DFT results

| Crystal | Symmetry | Case | Theory | Remark | Result | expt. |
|---|---|---|---|---|---|---|
| VPd2Cu | P4/mmm | - | DFT-HSE06 | - | DOS within ~0.2 eV of E$_{F}$ 0.672 states/eV per atom; avg. Fermi velocity v$_{F}$ 4.307 10⁵ m/s; modulus of rigidity (Hill average) 68.27 GPa; Hill Young's modulus E$_{H}$ 181.5 GPa; stiffness matrix element C11 296.3 GPa; stiffness matrix element C12 108.8 GPa | - |
| Mn$_{2}$FeSn | F-43m, #216 | - | PET-OMat-S (machine-learned potential) | without LO-TO splitting | top zone-centre optical mode 251 cm-1 | - |
| Ta$_{4}$NbVN$_{6}$ | P-6, #174 | - | DFT (LDA) | - | cell volume per atom 10.7 Å³ per atom | - |
| Ca$_{2}$CdO$_{3}$ | Immm, #71 | - | vdW-DF-cx | - | cell volume per atom 13.5 Å³ per atom | - |
| Y8Ru2CoNi | P422 | - | DFT (LDA) | - | formation energy from the elements -0.24 eV per atom | - |
| Al2PAsO8 | Cmmm | +2.4% shear strain between [001] and [100] | mTASK | - | calculated bandgap 3.77 eV | - |
| L12 MnPt$_{3}$ | - | (110)-plane biaxial strain: +0.8% | DFT-PBEsol | without LO-TO splitting | top zone-centre optical mode 209 cm-1 | - |
| NaRbBi$_{2}$Te$_{4}$ | C2, #5 | - | PBEsol+D3(BJ) | - | formation energy from the elements -0.43 eV per atom | - |
| Sb$_{2}$S$_{3}$ | P2$_{1}$/c, #14 | (010)-plane biaxial strain: -0.8% | r2SCAN+D3(BJ) | - | calculated smallest direct gap 1.826 eV | unstrained Sb2S3 (Pnma): smallest direct gap 1.72 eV (single crystal, optical absorption) |
| Mg$_{6}$GeO$_{8}$ | Fm-3m, #225 | - | rigid-ion Morse (force field) | - | frequency of the lowest Γ-point optical mode (negative values denote imaginary frequencies) 166.5 cm-1 | - |
| Cd4HgZnSe6 | P3m1 | - | DFT-PBEsol | - | formation energy from the elements -0.51 eV per atom | - |
| Sc$_{3}$In$_{2}$AlN$_{6}$ | P-3m1, #164 | - | HISS | - | calculated bandgap 3.32 eV | - |